Calculated properties

At the r2SCAN+rVV10 level, a free-standing (101) film of 7 cation layers cut from polar orthorhombic (Pca21) ZrO2 (polar axis c, bare) (remark: not checked against measurements; includes the effect of the field from its faces' net charge; it may have no barrier to the lower form; only metastable) shows an excess stress per surface in the direction of the 5.06 Å cell edge (positive values tensile) of -1.87 N/m, an excess stress per surface transverse to the 5.06 Å cell edge (positive values tensile) of 3.73 N/m and a magnitude of the excess shear stress per face along the 5.06 Å cell edge of 0.14 N/m.